## IrLa2O6 (P2_1/c)
r²SCAN results
average atomic basin volume of lanthanum from Bader analysis: 18.2 Å³
average atomic basin volume of iridium from Bader analysis: 10.3 Å³
average atomic basin volume of oxygen from Bader analysis: 14.2 Å³

## Mg3PtGa3 (C2/m)
r²SCAN results
wavelength of the reflectance dip: 530 nm
dip reflectivity R_dip: 62 %

## C7H4CuN4O3 (P-1)
r2SCAN+rVV10 results
average atomic basin volume of copper from Bader analysis: 9.4 Å³
average atomic basin volume of carbon from Bader analysis: 8.9 Å³
average atomic basin volume of oxygen from Bader analysis: 15.9 Å³
average atomic basin volume of nitrogen from Bader analysis: 18.6 Å³
average atomic basin volume of hydrogen from Bader analysis: 1.8 Å³

## Sr2SnGeN (P21/m)
HSE results
theoretical band gap including spin-orbit coupling: 0.00 eV

## kappa-phase Mo4Hf9S
r²SCAN results
atomic volume: 19.7 Å³/atom

## Ag2Y2Si3 (Cmcm)
r²SCAN results
C44: 64.0 GPa
C55: 77.0 GPa
C66: 56.4 GPa

## NiCuBiS3 (P2_12_12_1)
r²SCAN results
formation energy relative to the convex hull: 0.0 meV per atom
cohesive energy: 3.69 eV/atom
ρ_calc: 6.19 g/cc
SOC-corrected formation energy: -0.370 eV/atom
observed: density 6.07 g/cm³ (mückeite)

## SrScIn2 (P4/mmm)
r²SCAN results
reflectance (λ = 450 nm): 51 %
reflectance (λ = 550 nm): 58 %
reflectance (λ = 633 nm): 58 %
reflectance (λ = 650 nm): 58 %

## Sc2SiP (Cmcm)
r²SCAN results
avg. Bader charge (Sc): 1.59 e
avg. Bader charge (Si): -1.35 e
avg. Bader charge (P): -1.83 e

## Ga2RhY5 (Pbam)
r²SCAN results
real permittivity ε′ at 633 nm: -2.0
ε2 at 633 nm: 19

## Rh2FeMg (Fm-3m)
r²SCAN results
atomic volume: 13.9 Å³/atom

## RhMo2B2 (Immm)
r²SCAN results
average atomic basin volume of molybdenum from Bader analysis: 12.8 Å³
average atomic basin volume of rhodium from Bader analysis: 14.3 Å³
average atomic basin volume of boron from Bader analysis: 7.9 Å³

## CaPd2Zn (R-3m)
r²SCAN results
real permittivity ε′ at 633 nm: -2.4
ε2 at 633 nm: 7.3

## MnYBa2O6 (Fm-3m)
r2SCAN+U results
local magnetic moment on Mn: 2.55 μ_B
local magnetic moment on O: 0.17 μ_B

## TaYbRa2O6 (Fm-3m)
r²SCAN results
Vzz(O): 0.60 ×10²¹ V/m²
quadrupole asymmetry parameter for oxygen: 0.19
O quadrupolar coupling magnitude: 0.371 MHz
highest-frequency O NQR line: 0.111 MHz

## Co3Cu2O8 (P-1)
r2SCAN+U results
B/G ratio: 1.89
longitudinal speed of sound: 7.61 km s⁻¹
transverse sound velocity: 4.24 km s⁻¹
mean acoustic wave velocity: 4.72 km s⁻¹
ΘD: 676 K
minimal lattice thermal conductivity (k_min): 2.1 W/(m·K)